DFT results

Within r2SCAN with semicore states, an O atom (bonded to 1 In and 2 Ga at 1.85 to 2.19 Å) in amorphous-phase InGaZnO4 (no defects, quench #3) (remark: such values missed their lab check; a learned potential made the glass) is found to have a quadrupole coupling C_Q of ¹⁷O of 4.14 MHz.